crystal & space group & system & theory & result \\
\hline
InNO4 & P3121 & - & MACE-MPA-0 (machine-learned potential) & arithmetic mean of the Voigt and Reuss shear moduli 49.65 GPa; VRH-averaged elastic modulus E 128.3 GPa; elastic tensor component C$_{11}$ 154.9 GPa; elastic tensor component C$_{12}$ 61.58 GPa; elastic tensor component C$_{13}$ 76.72 GPa; elastic tensor component C$_{33}$ 192.9 GPa \\
Ta$_{2}$VCN$_{2}$ & Amm2, #38 & - & PET-MAD-S 1.6 (machine-learned potential) & arithmetic mean of the Voigt and Reuss shear moduli 182.9 GPa; VRH-averaged elastic modulus E 455.5 GPa \\
spinel MgCo$_{2}$O$_{4}$ & - & starting from the I41/amd structure & GGA-PBE & arithmetic mean of the Voigt and Reuss shear moduli 72.70 GPa; VRH-averaged elastic modulus E 193.7 GPa; ΔE relative to Pmmn -70.02 meV/atom; ν$_{VRH}$ 0.332; isotropic aggregate V$_{P}$ 7.583 km/s \\
AlAg & R-3m, #166 & - & PET-OMAD-S (machine-learned potential) & arithmetic mean of the Voigt and Reuss shear moduli 45.72 GPa; VRH-averaged elastic modulus E 120.5 GPa; ΔE relative to P4/mmm -65.05 meV/atom; ν$_{VRH}$ 0.318; isotropic aggregate V$_{P}$ 4.969 km/s; aggregate shear-wave velocity V$_{S}$ 2.565 km/s \\